Computed values

tetragonal Ga$_{2}$TlF$_{7}$ (space group #139) was studied in r2SCAN meta-GGA, where its ρ equals 6.43 g/cm³ and its cohesive energy (E$_{coh}$) equals 3.92 eV/atom.